Simulation summary

crystal & symmetry & functional & computed least direct gap [eV] & computed band gap with spin-orbit coupling [eV] & density [g/cm³] & energy above competing phases [meV/atom] \\
\hline
CdZn(NH$_{2}$)F$_{3}$ & P2$_{1}$ & HSE06 & 4.47 & 4.42 & 3.95 & 28 \\